DFT results

Formula & Space group & Case & Theory & Result \\
\hline
zinc-blende CuCl & F-43m & +1% uniaxial strain along [001] & GFN1-xTB (tight binding) & lowest optical phonon frequency at Γ (imaginary shown as negative) 216.4 cm-1 \\
AgCuCl$_{2}$ & P3m1 & +2.4% biaxial strain in the (0001) plane & MACE-MPA-0+D3(BJ) (machine-learned potential) & lowest optical phonon frequency at Γ (imaginary shown as negative) 20.52 cm-1 \\
InN & F-43m & -1% uniaxial strain along [111] & PET-OMat-S (machine-learned potential) & lowest optical phonon frequency at Γ (imaginary shown as negative) 437.1 cm-1 \\
zirconium(III) nitride & P6$_{3}$/mmc & - & DFT (LDA) & lowest optical phonon frequency at Γ (imaginary shown as negative) 184.9 cm-1 \\
Sc2InGaO6 & P-3m1 & +1.5% uniaxial strain along [0001] & DFT-PBE & lowest optical phonon frequency at Γ (imaginary shown as negative) 59.10 cm-1; ⟨ε$_{∞}$⟩ 4.796; mean long-wavelength refractive index 2.190; linear birefringence (e-ray index minus o-ray index) -0.052 \\
α-gallia & R-3c & - & DFT (LDA) & lowest optical phonon frequency at Γ (imaginary shown as negative) 159.6 cm-1 \\
wurtzite cadmium(II) telluride & P6$_{3}$mc & - & SevenNet-0 (machine-learned potential) & lowest optical phonon frequency at Γ (imaginary shown as negative) 30.35 cm-1 \\
Cd$_{3}$BeSe$_{3}$Te & P3m1 & - & DFT (r2SCAN) & lowest optical phonon frequency at Γ (imaginary shown as negative) 27.76 cm-1 \\